Computed values

DD-r2SCAN predicts that a substitutional W impurity at the Hf site complexed with a missing Hf atom in m-HfO₂ (net spin moment: 0 μB for charge 0, 1 μB for charge -1) (remark: one charge is never the lowest (negative U); one vibration describes it poorly; from an extrapolated curve; such values missed their lab check) has a Huang–Rhys factor for lattice relaxation after the charge-state change -1 → 0, evaluated in charge state 0 of 49.